Simulation summary

1. face-centered cubic rhodium, Mo on a lattice site: DFT (PBEsol) (remark: this method missed its lab check) relaxation volume 1.5 Å³, slope of the formation energy with tensile biaxial strain in the (111) plane -41 meV/%, slope of the formation energy with tensile strain under uniaxial stress along [100] -11 meV/%
2. CaF2-type cobalt disilicide, Fe-on-Co substitution: RPBE (remark: not checked against measurements) relaxation volume 0.7 Å³, slope of the formation energy with tensile biaxial strain in the (001) plane -5 meV/%, slope of the formation energy with tensile strain under uniaxial stress along [100] -2 meV/%
3. cubic Y2O3 (Ia-3), Si on Y's site, in its lowest form at each charge: DD-r2SCAN (remark: not checked against measurements) relaxation volume (charge +1, Fermi level at the valence band top) -12.5 Å³, relaxation volume (charge +1, Fermi level at the conduction band bottom) -7.9 Å³, slope of the formation energy with tensile biaxial strain in the (001) plane (charge +1, Fermi level at the valence band top, minimum over orientations) 81 meV/%, slope of the formation energy with tensile biaxial strain in the (001) plane (charge +1, Fermi level at the valence band top, maximum over orientations) 145 meV/%, slope of the formation energy with tensile strain under uniaxial stress along [110] (charge +1, Fermi level at the valence band top, minimum over orientations) 4 meV/%, slope of the formation energy with tensile strain under uniaxial stress along [110] (charge +1, Fermi level at the valence band top, maximum over orientations) 59 meV/%
4. CaSi2 (R-3m), Si vacancy, the 6c Si site whose nearest neighbor is Si at 2.38 Å: r2SCAN meta-GGA relaxation volume (192-site supercell) -9.8 Å³, distance from the vacant site to the nearest Si atom 2.10 Å
5. zirconium silicate (No. 141), F-on-O substitution, most stable geometry for each charge state: HSE06 hybrid DFT (remark: not checked against measurements) relaxation volume (charge +1, Fermi level at the valence band top) 1.2 Å³, relaxation volume (charge +1, Fermi level at the conduction band bottom) 5.6 Å³, slope of the formation energy with tensile biaxial strain in the (001) plane (charge +1, Fermi level at the valence band top) -18 meV/%, slope of the formation energy with tensile strain under uniaxial stress along [100] (charge +1, Fermi level at the valence band top, minimum over orientations) -38 meV/%, slope of the formation energy with tensile strain under uniaxial stress along [100] (charge +1, Fermi level at the valence band top, maximum over orientations) 21 meV/%
6. B3 aluminum arsenide, Al vacancy paired with an As vacancy, most stable geometry for each charge state: DD-r2SCAN (remark: not checked against measurements) relaxation volume (charge 0) 0.4 Å³, slope of the formation energy with tensile biaxial strain in the (001) plane (charge 0) -2 meV/%, slope of the formation energy with tensile strain under uniaxial stress along [110] (charge 0, minimum over orientations) -18 meV/%, slope of the formation energy with tensile strain under uniaxial stress along [110] (charge 0, maximum over orientations) 16 meV/%
7. diamond-cubic germanium (No. 227), Li interstitial defect, most stable geometry for each charge state: HSE06 hybrid DFT relaxation volume (charge +1, Fermi level at the valence band top) 8.4 Å³, relaxation volume (charge +1, Fermi level at the conduction band bottom) 16.5 Å³, slope of the formation energy with tensile biaxial strain in the (001) plane (charge +1, Fermi level at the valence band top) -49 meV/%, slope of the formation energy with tensile strain under uniaxial stress along [110] (charge +1, Fermi level at the valence band top) -24 meV/%
8. niobium trialuminide (No. 139), F interstitial defect, energetically preferred site, F with 2 Al and 1 Nb neighbors: r2SCAN meta-GGA (remark: rough, from a coarse k-mesh) relaxation volume 12.2 Å³